| crystal | symmetry | theory | remark | formation enthalpy [eV/atom] | lab value |
|---|---|---|---|---|---|
| hafnium tetrabromide (HfBr<sub>4</sub>) | P2/c | rVV10 | - | -1.7 | HfBr4 (cubic, Pa-3): formation enthalpy = -766.1 kJ/mol (298 K) |
| Sr2SbBr | R-3m | r2SCAN | - | -1.8 | - |
| Mg<sub>3</sub>Ru | P6<sub>3</sub>/mmc | WC | - | 0.1 | - |
| Zr<sub>5</sub>VAu<sub>2</sub> | P-4m2 | PET-OMat-S (machine-learned potential) | not the ground state | -0.3 | - |
| Ta<sub>3</sub>B<sub>2</sub> | P4/mbm | PBEsol | - | -0.7 | - |
| Mg<sub>2</sub>CuSn | F-43m | PET-MAD-S 1.6 (machine-learned potential) | - | 0.1 | - |
| HfVSn | I4/mmm | BLYP | - | 0.0 | - |
| Ti2Ta4CN5 | P3m1 | PBEsol | - | -1.2 | - |
| CuIn<sub>5</sub>S<sub>4</sub>Se<sub>4</sub> | P-42m | PET-OMat-S (machine-learned potential) | - | -0.5 | - |
| NbIrSi | F-43m | HSE06 | - | -0.9 | - |
| Na2CoO2 | R-3m | r2SCAN | - | -1.1 | - |
| CsRbThBaS<sub>4</sub> | P2/m | MACE-MPA-0 (machine-learned potential) | - | -1.8 | - |
| CdIn2Se4 | I422 | PBEsol | - | -0.3 | - |
| KCdSb | P6<sub>3</sub>/mmc | HSE06 | - | -0.5 | - |
| NiLi<sub>3</sub> | P4/mmm | PET-OMat-S (machine-learned potential) | - | 0.0 | - |
| barium gallate (BaGa<sub>2</sub>O<sub>4</sub>) | P2<sub>1</sub> | r2SCAN | - | -2.4 | - |
| Hf<sub>2</sub>RuRh | Fm-3m | SCAN | - | -0.9 | - |
| magnesium germanium nitride (MgGeN<sub>2</sub>) | R-3m | PET-MAD-S 1.6 (machine-learned potential) | - | 0.0 | - |
| HfZrTiTe<sub>6</sub> | P3m1 | r²SCAN+rVV10 | - | -1.0 | - |
| InSeO₃F | P2₁/m | r²SCAN+D3(BJ)-ATM | - | -1.6 | - |
| Pb<sub>2</sub>SrS<sub>3</sub> | P-3m1 | MS0 | - | -1.1 | - |
| Sc<sub>2</sub>HfRh<sub>2</sub> | P-3m1 | SCAN | - | -0.9 | - |
| Ag3TeF | R3 | PBEsol+D3 | doubtful: it relaxed to a cell whose proportions differ from the given one's by over 8% | -0.4 | - |
| Ta<sub>2</sub>NbCN<sub>2</sub> | Pm | LDA | doubtful: it includes the strain energy of another functional's geometry | -1.1 | - |